Calculated properties

LaAgSe$_2$ [P2/m] was studied in PBEsol, where its formation enthalpy equals -1.25 eV atom⁻¹.